First-principles data

## amorphous Si3N4 with 4.3 NH2 and 4.3 NH per nm², reaction N-H* + Ru(EtCp)2 → N-Ru(EtCp)* + EtCpH (Ru(EtCp)2 = bis(ethylcyclopentadienyl)ruthenium) at a full inhibitor layer of 1,2,4-triazole (bound by triazole + NH2* → C2H2N3* + NH3; 3.4 per nm²), less one molecule per cell,, 1.16 nm² cell, gas at 10 Pa
transition-state theory on r²SCAN+rVV10 results
remark: not checked against measurements; its edge-sharing tetrahedra may be unusually reactive; one patch of a glass that a learned potential made; the slab has a lower form; with estimated vibrations
E$_a$(from adsorbed state, 250 °C) in the Arrhenius rate law: 3.05 eV
log10 of the attempt frequency for reaction from the adsorbed state in s⁻¹ at 250 °C: 12.9
decadic logarithm of the rate coefficient in s⁻¹ for reaction out of the adsorbed state at 250 °C: -16.4
base-10 logarithm of the reverse rate coefficient in s⁻¹ at 250 °C: 5.3
Arrhenius activation energy of the gaseous product's desorption step, 250 °C: 0.77 eV
log10 of the product desorption prefactor in s⁻¹ (250 °C): 18.4

## amorphous SiO$_2$ film surface with an areal OH density of 4.1/nm², reaction O-H* + MoOF4 → O-MoOF3* + HF at a full inhibitor layer of bis(dimethylamino)dimethylsilane (bound by SiMe2(NMe2)2 + H* → SiC4H12N* + C2H7N; 2.1 per nm²), 1.45 nm² supercell, gas pressure 10 Pa
transition-state theory on optB88-vdW//r²SCAN+rVV10 results
remark: not checked against measurements; one patch of a glass that a learned potential made; the slab has a lower form; with estimated vibrations
E$_a$(from adsorbed state, 400 °C) in the Arrhenius rate law: 1.23 eV
decadic logarithm of the rate coefficient in s⁻¹ for reaction out of the adsorbed state at 400 °C: 4.1
base-10 logarithm of the reverse rate coefficient in s⁻¹ at 400 °C: 11.3
log10 of the reactive uptake coefficient at 400 °C: -6.2

## amorphous Al$_2$O$_3$ film surface with an areal OH density of 7.2/nm², reaction [CH3S]* + MoCl5 → Cl* + [CH3S]MoCl4 at a full inhibitor layer of methanethiol (bound by MeSH + OH* → CH3S* + H2O; 4.5 per nm²), 1.11 nm² supercell, gas pressure 10 Pa
transition-state theory on HSE06-D3(BJ)//r²SCAN+rVV10 results
remark: not checked against measurements; from a constrained structure, not a true saddle; one patch of a glass that a learned potential made; the products lie above the transition state; the slab has a lower form; with estimated vibrations
E$_a$(from adsorbed state, 400 °C) in the Arrhenius rate law: 0.33 eV
decadic logarithm of the rate coefficient in s⁻¹ for reaction out of the adsorbed state at 400 °C: 10.7
log10 of the reactive uptake coefficient at 400 °C: 0.0

## pristine Ru(0001), reaction Ru(tmm)(CO)3 → Ru(tmm)(CO)2* + CO* (Ru(tmm)(CO)3 = tricarbonyl(trimethylenemethane)ruthenium) at a full inhibitor layer of (dimethylamino)trimethylsilane (bound by SiMe3(NMe2) → SiC5H14N* + ½ H2; 1.9 per nm²), 1.57 nm² supercell, gas pressure 10 Pa
transition-state theory on r²SCAN+rVV10 results
remark: not checked against measurements; from a constrained structure, not a true saddle; the inhibitors move aside, over an unknown barrier; the top may be a constrained point on the way into the layer; with estimated vibrations
E$_a$(from adsorbed state, 250 °C) in the Arrhenius rate law: 0.79 eV
log10 of the attempt frequency for reaction from the adsorbed state in s⁻¹ at 250 °C: 12.1
decadic logarithm of the rate coefficient in s⁻¹ for reaction out of the adsorbed state at 250 °C: 4.5
base-10 logarithm of the reverse rate coefficient in s⁻¹ at 250 °C: -21.6
log10 of the reactive uptake coefficient at 250 °C: -12.9

## pristine W(110), reaction Hf(OiPr)4 → C12H27HfO4* + H* (by C-H scission; Hf(OiPr)4 = tetraisopropoxohafnium) at a full inhibitor layer of butanethiol (bound by BuSH → C4H9* + S* + ½ H2; 2.7 per nm²), 1.48 nm² supercell, gas pressure 10 Pa
transition-state theory on r²SCAN+rVV10 results
remark: not checked against measurements; an unconfirmed saddle; with estimated vibrations
E$_a$(from adsorbed state, 250 °C) in the Arrhenius rate law: 1.22 eV
log10 of the attempt frequency for reaction from the adsorbed state in s⁻¹ at 250 °C: 9.6
decadic logarithm of the rate coefficient in s⁻¹ for reaction out of the adsorbed state at 250 °C: -2.1
base-10 logarithm of the reverse rate coefficient in s⁻¹ at 250 °C: 0.7
log10 of the reactive uptake coefficient at 250 °C: -13.5